First-principles data

Compound; Space group; Method; Result
tetragonal ZnReTi2; #123; r2SCAN; "plasma frequency 3.71 eV; √⟨v_F²⟩ 3.59 ×10⁵ m/s; ρ0 × λ 13.5 ×10⁻¹⁶ Ω m²; minimum plasma frequency 3.60 eV; maximum plasma energy ħω_p 3.77 eV; ρ × λ (best axis) 13.3 ×10⁻¹⁶ Ω m²"
orthorhombic Zr2Y; #63; r2SCAN; "mean atoms-in-molecules (AIM) basin volume for Y 21.1 Å³; mean atoms-in-molecules (AIM) basin volume for Zr 28.8 Å³"
tetragonal TaMnNiO6; #102; r²SCAN+U; "site-resolved magnetic moment (Ni) 1.17 μB; site-resolved magnetic moment (Mn) 2.65 μB"
tetragonal CuAg5Cl8; #82; r²SCAN+rVV10; "shortest Cu–Cl distance 2.28 Å; shortest Ag–Cl distance 2.58 Å"
YTiCo; P4/nmm; r2SCAN; "avg. Bader charge (Y) 1.36 e; avg. Bader charge (Ti) 0.98 e; avg. Bader charge (Co) -2.33 e"
cubic In7GeIrO8; #216; r2SCAN; me* 0.14 m_0
monoclinic Zn3Cu6Si; #11; r2SCAN; "avg. Bader charge (Cu) -0.10 e; avg. Bader charge (Zn) 0.20 e; avg. Bader charge (Si) 0.00 e"
monoclinic Ir4RhMn; #12; r2SCAN; DOS at EF 0.87 per eV per atom
RuRh4; R-3m; r2SCAN; formation energy from the elements 0.0 eV/atom
hexagonal Ag4AcBa; #191; r2SCAN; "occupation n_4d per Ag atom 9.8; EF-referenced center of mass of the occupied Ag 4d partial DOS -5.07 eV"
K2Pb3Cl8; C2/m; HSE06; "calculated Eg^dir 4.45 eV; calculated Eg^SOC 3.90 eV; calculated Eg^dir (with SOC) 4.00 eV"
tetragonal HgCs2SBr6; #139; r²SCAN+rVV10 shifted to the HSE06 gap; "calculated absorption onset relative to the band gap 0.21 eV; photon energy at which the direct absorption coefficient reaches 10 μm⁻¹ 2.29 eV; direct-transition absorption coefficient α(589 nm) 0.00 per μm; theoretical maximum power conversion efficiency of a 0.5 μm thick solar cell from direct absorption 16.0 %"
tetragonal MgRb2GeTe4; #121; r²SCAN+rVV10 shifted to the HSE06 gap; "refractive index extrapolated to infinite wavelength 2.48; electronic part of the relative permittivity (εel) 6.14; 589 nm refractive index 2.83; long-wavelength refractive-index anisotropy 0.203; birefringence Δn at 589 nm 0.278; photon energy at which the direct absorption coefficient reaches 1 μm⁻¹ 2.25 eV"
monoclinic AgRh2Mg8; #12; r2SCAN; resistivity × MFP, worst axis 17.9 ×10⁻¹⁶ Ω m²
A15 Nb3Sn; Pm-3n; r2SCAN; "perceptual lightness L* 79; color coordinate a* 3; CIELAB b* 1; CIE 1976 a,b chroma 3"
trigonal MnAt2; #164; r²SCAN+rVV10; formation energy from the elements -0.6 eV/atom
cubic Ga3Na4Ge3O12I; #218; HSE06; calculated electronic band gap 4.3 eV
tetragonal Zn9Cu2La; #141; r2SCAN; "shortest Cu–Zn distance 2.50 Å; shortest La–Zn distance 3.26 Å"
SrCuN; Pnma; r²SCAN+SOC; "valence-band spin splitting Δv 0.00 meV; linear spin-splitting coefficient for holes 0.00 eV Å; magnitude of the conduction-band spin splitting 0.00 meV; k-linear conduction-band spin-splitting coefficient 0.00 eV Å"
tetragonal AgLa2Sb; #123; r²SCAN+rVV10; avg. Im ε_inter for λ from 800 to 2500 nm 29
NaCaCoF6; C2; r²SCAN+U; formation energy from the elements -3.1 eV/atom
monoclinic TaCa2Na3Se6; #12; r2SCAN; electronic band gap at the r2SCAN level without SOC 1.28 eV
rhombohedral bismuth nickel oxide (BiNiO3); #146; r²SCAN+U; "avg. Bader charge (Bi) 2.24 e; avg. Bader charge (Ni) 1.32 e; avg. Bader charge (O) -1.19 e"
monoclinic KBSe4; #15; r²SCAN+rVV10; me* 0.68 m_0
orthorhombic GaPdDy; #62; r2SCAN; "occupation n_5d per Dy atom 2.0; EF-referenced center of mass of the occupied Dy 5d partial DOS -2.53 eV; occupation n_4d per Pd atom 9.2; EF-referenced center of mass of the occupied Pd 4d partial DOS -3.60 eV; occupation n_4s per Ga atom 1.2; EF-referenced center of mass of the occupied Ga 4s partial DOS -6.64 eV"
triclinic C12H15N3S; #2; r²SCAN+rVV10; formation energy from the elements 0.0 eV/atom
monoclinic GaCsBr3; #14; r²SCAN+rVV10; "mean atoms-in-molecules (AIM) basin volume for Cs 40.1 Å³; mean atoms-in-molecules (AIM) basin volume for Ga 15.9 Å³; mean atoms-in-molecules (AIM) basin volume for Br 41.9 Å³"
monoclinic Ni2DyB2; #15; r2SCAN; "second-order elastic constant C11 323 GPa; second-order elastic constant C12 123 GPa; second-order elastic constant C13 97.5 GPa; second-order elastic constant C22 213 GPa; second-order elastic constant C23 159 GPa; second-order elastic constant C33 296 GPa"
monoclinic NpCa2KBr8; #10; r²SCAN+rVV10; "[10−1] hole mass 25 m_0; hole effective mass mh* at 3° to the [101] axis 40 m_0"
orthorhombic Zn2AuAg2; #71; r2SCAN; avg. Im ε_inter for λ from 800 to 2500 nm 26
orthorhombic C11H16O3; #20; r²SCAN+rVV10; "conduction-band density-of-states effective mass 13 m_0; effective DOS Nc (T = 300 K) 1.2e+21 per cm³; CB1–CB2 separation 0.00 eV; effective mass of a hole (m*h) 8.0 m_0; m*_DOS,h 10 m_0; Nv at 300 K 7.9e+20 per cm³"
tetragonal AgNi4Y2Ge3; #115; r2SCAN; "intensity reflection coefficient at 450 nm 42 %; intensity reflection coefficient at 550 nm 53 %; intensity reflection coefficient at 633 nm 57 %; intensity reflection coefficient at 650 nm 56 %"